Simulation summary

r²SCAN predicts that the (110) facet of zinc-blende BAs has a γ_surf of 1.6 J/m^2. r²SCAN predicts that ScTi2Al5 [I4/mmm] has a calculated density of 3.44 g/cc, an energy above the convex hull of competing phases of 22 meV per atom, an atomisation energy per atom of 4.38 eV/atom and a density of states at the Fermi energy of 0.54 per eV per atom. r²SCAN+D4 gives Mo2CeO8 [P-3m1] a cell volume per atom of 16 Å3/atom. r²SCAN+rVV10 gives BaMgBi2 [I4/mmm] a calculated density of 7.09 g/cc, an energy above the convex hull of competing phases of -15 meV per atom, an atomisation energy per atom of 3.10 eV/atom and a density of states at the Fermi energy of 0.18 per eV per atom. r²SCAN predicts that In3Te2 [R-3m] has a calculated density of 6.40 g/cc, an energy above the convex hull of competing phases of 37 meV per atom, an atomisation energy per atom of 2.69 eV/atom and a density of states at the Fermi energy of 0.34 per eV per atom. perturbation theory (r²SCAN) gives Ga2Te2S [Cc] an ε_inf specified in the AMSET settings of 7.8. r²SCAN+rVV10 predicts that Bi4Te5S [R-3m] has a B0 of 30 GPa. r²SCAN predicts that the (10-11) surface of SrCd2P2 [P-3m1] has a γ_surf of 0.5 J/m^2. r²SCAN with independent particles and HSE06's gap predicts that Zn2PN3 [Cmc21] has an Abbe number Vd of 40.0, a variation of the optical absorption onset with polarisation of 0.10 eV, an ion-clamped dielectric constant within the independent-particle approximation (IPA) of 4.58, a photovoltaic efficiency limit for an absorber thickness of 500 nm of 0.0 % and an α at λ = 589 nm of 0.00 per μm. HSE gives SnTlLiO4 [Pmc21] a cell volume per atom of 13 Å3/atom. r²SCAN+rVV10 gives the (110) facet of zinc-blende CdS an ionization potential of 6.3 eV. Experimentally, CdS (phase not stated) has an ionisation energy of 6.7 eV (single crystal, (110) face, 1x1 surface). r²SCAN+rVV10 gives the (150) facet of ZnHf2N [Cmcm] a γ_surf of 2.0 J/m^2.